Formula; System; Functional; Remark; Result
Si (Fd-3m) with Mn on 1.56% of the Si sites (7.7×10²⁰ cm⁻³); periodic array of neutral dopants, at the undoped r2SCAN lattice, site symmetry -43m, no spin-orbit coupling; TASK on r²SCAN geometries; "not checked against measurements; its carriers are neither clearly free nor bound"; "shift of the conduction band edge on doping (aligned at the host's cores) 0.067 eV; spectral weight kept by the conduction band edge 93 %; share of the conduction band edge on Mn 6.7 %; spin splitting of the conduction band edge (minority minus majority) -0.077 eV"
3C-SiC:Cd (F-43m, 1.56% of Si sites, [Cd] = 7.6×10²⁰ cm⁻³); periodically repeated neutral dopants, lattice constants fixed at the undoped r2SCAN values, no SOC; DFT (r2SCAN); not checked against measurements; "shift of the conduction band edge on doping (aligned at the host's cores) 0.087 eV; spectral weight kept by the conduction band edge 95 %; share of the conduction band edge on Cd 1.8 %; spin splitting of the conduction band edge (minority minus majority) 0.011 eV"